DFT results

r2SCAN meta-GGA gives Ba3MgTiWO9 [No. 186] an elastic stiffness C11 of 217 GPa, an elastic stiffness C12 of 79.4 GPa, an elastic stiffness C13 of 60.5 GPa, an elastic stiffness C33 of 245 GPa and an elastic stiffness C44 of 51.4 GPa.

r2SCAN meta-GGA gives Al4CO4 [No. 36] an elastic stiffness C44 of 90.9 GPa, an elastic stiffness C55 of 78.8 GPa and an elastic stiffness C66 of 65.7 GPa.

r2SCAN meta-GGA gives ordered Hg0.25Zn0.75S [No. 31] an elastic stiffness C44 of 24.4 GPa, an elastic stiffness C55 of 24.5 GPa and an elastic stiffness C66 of 27.4 GPa.

r2SCAN+rVV10 and r2SCAN gives YAuTe2 [Cm] an elastic stiffness C46 of 8.5 GPa.

r2SCAN and HSE06 gives Dy3NiGaS7 [No. 173] an elastic stiffness C11 of 118 GPa, an elastic stiffness C12 of 37.3 GPa, an elastic stiffness C13 of 48.8 GPa, an elastic stiffness C33 of 116 GPa and an elastic stiffness C44 of 41.2 GPa.

r2SCAN+rVV10 and r2SCAN gives AgMgGaTe3 [Cm] an elastic stiffness C11 of 73.1 GPa, an elastic stiffness C12 of 28.8 GPa, an elastic stiffness C13 of 35.4 GPa, an elastic stiffness C22 of 65.4 GPa, an elastic stiffness C23 of 34.7 GPa and an elastic stiffness C33 of 64.2 GPa.

r2SCAN+rVV10 and r2SCAN predicts that BaSe3 [P-421m] has an elastic stiffness C11 of 60.4 GPa, an elastic stiffness C12 of 34.4 GPa, an elastic stiffness C13 of 20.7 GPa, an elastic stiffness C33 of 59.1 GPa, an elastic stiffness C44 of 26.2 GPa and an elastic stiffness C66 of 36.2 GPa.

r2SCAN+U and HSE06 gives NiCoP2O7 [No. 5] an elastic stiffness C46 of -3.1 GPa.

r2SCAN meta-GGA predicts that Ag2InBSe4 [No. 82] has an elastic stiffness C16 of -0.4 GPa.

r2SCAN meta-GGA predicts that SiO2 [No. 9] has an elastic stiffness C46 of 8.0 GPa.

r2SCAN+rVV10 and r2SCAN predicts that RbB5O6(OH)4·2H2O [Aea2] has an elastic stiffness C11 of 83.0 GPa, an elastic stiffness C12 of 7.2 GPa, an elastic stiffness C13 of 10.2 GPa, an elastic stiffness C22 of 42.7 GPa, an elastic stiffness C23 of 29.8 GPa and an elastic stiffness C33 of 33.4 GPa.

r2SCAN+rVV10 and r2SCAN predicts that YInS2 [No. 160] has an elastic stiffness C11 of 80.2 GPa, an elastic stiffness C12 of 27.2 GPa, an elastic stiffness C13 of 24.8 GPa, an elastic stiffness C33 of 83.6 GPa, an elastic stiffness C44 of 15.0 GPa and an elastic stiffness C14 of -2.0 GPa.